{"compound": "bare Cu(111)", "system": "reaction Ta(NMe2)5 → Ta(NMe2)4* + NMe2* (dissociative adsorption), 0.88 nm² cell", "method": "r2SCAN+rVV10", "remark": "this method missed its lab check on barriers; crowded by its periodic images", "activation barrier (from the adsorbed state) [eV]": 1.22, "transition-state energy (relative to the separated reactants) [eV]": -0.10, "reverse barrier [eV]": 0.71, "overall barrier (largest rise from any state to a later one) [eV]": 1.22}
{"compound": "NH2/NH-terminated β-Si3N4(0001) (6.0 and 6.0 nm⁻², respectively)", "system": "reaction N-H* + B(OMe)3 → N-B(OMe)2* + MeOH (first ligand exchange), simulation cell of area 1.50 nm²", "method": "HSE06-D3(BJ)//r2SCAN+rVV10 with a ωB97M-V cluster correction", "remark": "r2SCAN+rVV10 missed its lab check on barriers", "activation barrier (from the adsorbed state) [eV]": 1.28, "transition-state energy (relative to the separated reactants) [eV]": 0.73, "reverse barrier (from the adsorbed products) [eV]": 0.98, "overall barrier (largest rise from any state to a later one, desorption included) [eV]": 1.28}
{"compound": "α-cristobalite SiO2(101) surface with 4.9 single silanols/nm²", "system": "etch step (*O)3Si(CF3) + HCl(g) → (*O)3SiCl + CHF3(g) (HCl replacing CF3), in-plane cell area of 1.63 nm²", "method": "r2SCAN+rVV10", "remark": "this method missed its lab check on barriers", "activation barrier (from the adsorbed state) [eV]": 2.63}
{"compound": "diamond(111), with one H on each top C atom", "system": "etch step (*C)3CH + H(g) → (*C)2CH2 + *C• (H• breaking the C-C back bond), 0.88 nm² cell", "method": "HSE06-D3(BJ)//r2SCAN+rVV10", "remark": "this method missed its lab check on barriers; a lower path may exist; semilocal DFT tends to lower or remove radicals' barriers", "activation barrier (from the adsorbed state) [eV]": 2.22, "transition-state energy (relative to the separated reactants) [eV]": 2.23, "reverse barrier [eV]": 0.61, "overall barrier (largest rise from any state to a later one) [eV]": 2.23}
{"compound": "H-terminated Ge(111) (one H per surface Ge atom)", "system": "etch step (*Ge)SiH(OH)2 + HF(g) + H2O(g) → *GeH + H2O(g) + SiHF(OH)2(g) (HF breaking the last Si-Ge back bond, with H2O as the proton's relay), in-plane cell area of 1.25 nm²", "method": "HSE06-D3(BJ)//r2SCAN+rVV10", "remark": "r2SCAN+rVV10 missed its lab check on barriers", "activation barrier (from the adsorbed state) [eV]": 1.15, "transition-state energy (relative to the separated reactants) [eV]": 0.07, "reverse barrier (from the adsorbed products) [eV]": 1.76}
{"compound": "clean vicinal Si(001)-2×1 with rebonded SB steps", "system": "reaction C2H2(g) → C2H2* (addition to dangling bonds; one C atom bonds to each site) at two neighbouring rebonded atoms at a step's foot (bare Si and bare Si), surface supercell of 4.73 nm²", "method": "RPBE//r2SCAN+rVV10", "remark": "r2SCAN+rVV10 missed its lab check on barriers; a barrierless path may exist; a higher saddle may lie on the way; a lower path may exist; a structure isn't fully relaxed; its electronic state is in doubt; the saddle may be that of another motion; the steps were kept buckled, though a level form with spins is lower in some methods; the surface has already gained unpaired spins", "activation barrier (from the adsorbed state) [eV]": 2.09}
{"compound": "bare MgO(100)", "system": "ligand transfer O* + SOF2 → O-SOF* + F*, which hands F to a top Mg atom (originally bonded to 5 O), 1.41 nm² cell", "method": "RPBE//r2SCAN+rVV10", "remark": "not checked against measurements; other bonds change too; the saddle may be that of another motion", "activation barrier (from the adsorbed state) [eV]": 1.02, "transition-state energy (relative to the separated reactants) [eV]": 0.27}
{"compound": "amorphous Y2O3", "system": "reaction Y-O + NH3 → Y-NH2 + H-O of one molecule with one Y-O bond, at one 2.12 Å bond picked for a low transition state, with the attacked Y bonded to 5 O, and the leaving O to 4 Y at angles of 96°, 98° and 160° to the bond", "method": "PBE0-D3(BJ) on r2SCAN+rVV10 geometries", "remark": "barely checked against measurements; a learned potential made the glass; other bonds change too; probably about 0.2 eV too low, to judge by coupled cluster on molecules; the search is unsure in glasses with a metal; next to no barrier is left with zero-point energy; the attacked bond doesn't fully break", "activation barrier (from the molecule's lowest state beside the bond) [eV]": 0.06}
{"compound": "clean zb ZnS(110) slab", "system": "etch step *ZnBr + HBr(g) → *ZnBr-Br + H (on 1 S), where Br is shared with Zn (HBr splitting its H-Br bond; once the site has reacted with 1 HBr), cell area 1.22 nm²", "method": "rev-vdW-DF2//r2SCAN+rVV10", "remark": "not checked against measurements; a higher saddle may lie on the way; the saddle covers only a later part of the step", "activation barrier (from the start of the path) [eV]": 0.44, "transition-state energy (relative to the separated reactants) [eV]": -0.41}
{"compound": "SrTiO3 with an amorphous structure", "system": "reaction Ti-O + NH3 → Ti-NH2 + H-O of one molecule with one Ti-O bond, at one 1.92 Å bond picked as typical, with the attacked Ti bonded to 5 O, and the leaving O to 3 Ti and 2 Sr at angles of 84°, 92°, 102° and 114° to the bond", "method": "r2SCAN on r2SCAN+rVV10 geometries", "remark": "barely checked against measurements; a learned potential made the glass; other bonds change too; probably about 0.2 eV too low, to judge by coupled cluster on molecules; the search is unsure in glasses with a metal; includes the molecule's move from another atom, where it may react more easily; the attacked bond doesn't fully break", "activation barrier (from the molecule's lowest state beside the bond) [eV]": 1.15}
{"compound": "otherwise clean GaP(110)", "system": "reaction AsH2* + H* → AsH* + H2(g) (elimination from an adsorbed fragment; the group's H leaves with the other site's H) at two bonded surface atoms (Ga-AsH2 and P-H), 1.25 nm² cell", "method": "HSE06-D3(BJ)//r2SCAN+rVV10", "remark": "not checked against measurements; a lower path may exist", "activation barrier [eV]": 1.99, "reverse barrier (from the adsorbed products) [eV]": 1.22}
{"compound": "bare TiN(100)", "system": "reaction MeOH → OMe* + H* (dissociative adsorption), 1.16 nm² cell", "method": "RPBE//r2SCAN+rVV10", "remark": "r2SCAN+rVV10 missed its lab check on barriers; its electronic state is in doubt", "activation barrier (from the adsorbed state) [eV]": 0.46, "transition-state energy (relative to the separated reactants) [eV]": 0.33, "reverse barrier [eV]": 0.33}
{"compound": "GaN(0001) at θ(F) = 0.75 ML with respect to top-layer Ga", "system": "ligand transfer F* + TiCl4 → Cl* + TiFCl3, which hands Cl to a top Ga atom (originally bonded to 3 N and 3 F), cell area 1.40 nm²", "method": "HSE06-D3(BJ)//r2SCAN+rVV10", "remark": "r2SCAN+rVV10 missed its lab check on barriers; a higher saddle may lie on the way; a lower path may exist; other bonds change too; the polar slab has an unscreened field; the saddle may be that of another motion", "activation barrier (from the adsorbed state) [eV]": 0.62, "transition-state energy (relative to the separated reactants) [eV]": -2.06, "reverse barrier (from the adsorbed products) [eV]": 0.15}
{"compound": "pristine amorphous InGaZnO4", "system": "reaction AlMe2(OiPr) → AlMe(OiPr)* + Me* (dissociative adsorption), simulation cell of area 1.16 nm²", "method": "rev-vdW-DF2//r2SCAN+rVV10", "remark": "r2SCAN+rVV10 missed its lab check on barriers; a lower path may exist; one patch of a glass that a learned potential made", "activation barrier (from the adsorbed state) [eV]": 0.47, "transition-state energy (relative to the separated reactants) [eV]": -2.50, "reverse barrier [eV]": 0.14}
{"compound": "hydroxylated bixbyite In2O3(111), with 3.4 bridging OH per nm²", "system": "reaction O-InMe2* + O3 → O-InMe(OOOMe)* (oxidant's insertion; following O-H* + InMe3 → O-InMe2* + CH4; the grafted In is bonded to one O and one OH of the surface), 1.78 nm² cell", "method": "rev-vdW-DF2//r2SCAN+rVV10", "remark": "not checked against measurements; a barrierless path may exist; one determinant describes ozone poorly; the saddle may be that of another motion; the surface has already gained unpaired spins", "activation barrier (from the adsorbed state) [eV]": 0.11}
{"compound": "(2×1)-reconstructed Si0.5Ge0.5(100) surface with each dimer atom terminated by one chlorine atom", "system": "etch step (*Si)SiCl3 → *SiCl + SiCl2(g) (SiCl2 leaving; once the site has reacted with 2 Cl2), Si centre, initial d(Si–Cl) = 2.05, 2.05, 2.06 Å, d(Si–Si) = 2.46 Å, breaking the bonds initially 2.06 and 2.46 Å long, 1.22 nm² cell", "method": "rev-vdW-DF2//r2SCAN+rVV10", "remark": "r2SCAN+rVV10 missed its lab check on barriers; includes the strain of a crowded layer; one random arrangement of the alloy", "activation barrier [eV]": 0.61, "overall barrier (largest rise from any state to a later one, desorption included) [eV]": 0.92}
{"compound": "H/InN(000-1)", "system": "reaction Mg(C5H5)2(g) + H* → MgC5H5* + C5H6(g) (exchange with a surface group; the molecule's C atom bonds to the surface group's H atom, and the rest of the molecule stays on the surface) at a surface N atom, H on 3 of every 4 surface atoms, 1.30 nm² slab cell", "method": "r2SCAN+rVV10", "remark": "not checked against measurements; a lower path may exist; the saddle may be that of another motion", "activation barrier (from the adsorbed state) [eV]": 1.44, "transition-state energy (relative to the separated reactants) [eV]": 0.33, "reverse barrier (from the adsorbed products) [eV]": 0.11, "overall barrier (largest rise from any state to a later one, desorption included) [eV]": 1.44}
{"compound": "LaF3(0001)", "system": "ligand transfer F* + BCl3 → Cl* + BFCl2, which hands Cl to a top La atom (originally bonded to 9 F; already with 2 Cl in place of as many F), 1.33 nm² cell", "method": "ωB97M-V//r2SCAN+rVV10", "remark": "r2SCAN+rVV10 missed its lab check on barriers; other bonds change too; the saddle may be that of another motion", "activation barrier (from the adsorbed state) [eV]": 0.31, "transition-state energy (relative to the separated reactants) [eV]": -1.02, "reverse barrier (from the adsorbed products) [eV]": 0.22}
{"compound": "AlN(0001) surface with spectator H adatoms away from the reaction site", "system": "reaction Ga(C2H5)3(g) + NH2* → NH(Ga(C2H5)2)* + C2H6(g) (exchange with a surface group; the two bonds swap partners) at a surface Al atom, 75% H coverage of the top-layer atoms, H bonded to a neighbouring Al, lateral cell area 1.00 nm²", "method": "rev-vdW-DF2//r2SCAN+rVV10", "remark": "not checked against measurements; a higher saddle may lie on the way; a lower path may exist; the saddle covers only a later part of the step; the saddle may be that of another motion; the surface rearranged as it relaxed", "activation barrier (from an intermediate) [eV]": 1.24, "transition-state energy (relative to the separated reactants) [eV]": -0.99, "overall barrier (largest rise from any state to a later one, desorption included) [eV]": 1.51}
{"compound": "otherwise clean InP(110) surface", "system": "reaction H* + H* → H2(g) (recombinative desorption) at two bonded surface atoms (In-H and P-H), surface supercell of 1.47 nm²", "method": "r2SCAN+rVV10", "remark": "this method missed its lab check on barriers; a higher saddle may lie on the way", "activation barrier [eV]": 1.65, "reverse barrier (from the adsorbed products) [eV]": 1.46}
{"compound": "pristine In0.5Ga0.5As(110) surface", "system": "etch step *InCl2 + Cl2(g) → *InCl2-Cl + Cl (on 1 As and 1 In), where Cl is shared with In (Cl2 splitting its Cl-Cl bond; once the site has reacted with 2 Cl2), cell area 1.46 nm²", "method": "r2SCAN+rVV10", "remark": "not checked against measurements; a barrierless path may exist; a lower path may exist; a surface atom is also pulled from its site; the alloy is an ordered stand-in; the saddle may be that of another motion", "activation barrier (from an intermediate) [eV]": 0.30, "transition-state energy (relative to the separated reactants) [eV]": -0.47, "overall barrier (largest rise from any state to a later one) [eV]": 0.30}
{"compound": "clean (110) face of InSb", "system": "reaction Ga(CH3)3(g) → Ga(CH3)2* + CH3* (dissociative adsorption; Ga(CH3)2 goes to the Sb atom and CH3 to the In atom) at two bonded surface atoms (bare In and bare Sb), surface supercell of 1.80 nm²", "method": "ωB97M-V//r2SCAN+rVV10", "remark": "r2SCAN+rVV10 missed its lab check on barriers", "activation barrier (from the adsorbed state) [eV]": 0.26, "transition-state energy (relative to the separated reactants) [eV]": -0.45, "reverse barrier [eV]": 0.58, "overall barrier (largest rise from any state to a later one) [eV]": 0.26}
{"compound": "otherwise H-passivated Ge(001)-2×1 surface", "system": "reaction SiH2Cl2(g) → SiH2Cl* + Cl* (dissociative adsorption; SiH2Cl goes to the Ge atom and Cl to the B atom) at the two atoms of one dimer (bare Ge and bare B), surface supercell of 2.56 nm²", "method": "HSE06-D3(BJ)//r2SCAN+rVV10", "remark": "r2SCAN+rVV10 missed its lab check on barriers", "activation barrier (from the adsorbed state) [eV]": 0.46, "transition-state energy (relative to the separated reactants) [eV]": -0.08, "overall barrier (largest rise from any state to a later one) [eV]": 0.46}
{"compound": "amorphous TiSi2O6", "system": "reaction Si-O + NH3 → Si-NH2 + H-O of one molecule with one Si-O bond, at one 1.61 Å bond picked for a low product, with the attacked Si bonded to 4 O, and the leaving O to 1 Si and 1 Ti at an angle of 159° to the bond", "method": "r2SCAN on r2SCAN+rVV10 geometries", "remark": "barely checked against measurements; a learned potential made the glass; other bonds change too; probably about 0.2 eV too low, to judge by coupled cluster on molecules; the search is unsure in glasses with a metal; the highest of 3 saddles", "activation barrier (from the molecule's lowest state beside the bond) [eV]": 0.64}